Computed values

[HSE] wurtzite aluminium nitride in P6₃mc, no. 186, W incorporated on the Al sublattice (W_Al), charge +1, spin 1, about C3v symmetry, nucleus: N with 3 Al at 1.90 to 1.92 Å and 1 W at 1.97 Å, 1.97 Å from the atom with the most spin, mean of 3 alike: isotropic ¹⁴N hfcc = -1.62 MHz, axial part b of the ¹⁴N hyperfine interaction (A∥ = a_iso + 2b) = 1.52 MHz, ¹⁴N quadrupole coupling constant e²qQ/h = -0.48 MHz, EFG asymmetry (Vxx − Vyy)/Vzz = 0.31, spin density integrated over the atom's Voronoi cell = 0.085 electrons, s-orbital spin population in the atom's PAW sphere = -0.001 electrons